Simulation summary

3C-SiC, Fe_Si defect, 3C polytype, charge +2, spin 1, about Td symmetry, nucleus: Si with 4 C at 1.88 to 1.89 Å, 4.37 Å from the atom with the most spin, mean of 6 alike
functional: DD-PBE0 on HSE06 geometries
remark: may be spin-contaminated; the isotropic part lacks core polarization
²⁹Si isotropic hyperfine coupling constant: -0.60 MHz
anisotropic ²⁹Si hyperfine constant b (A∥ = a + 2b): -0.24 MHz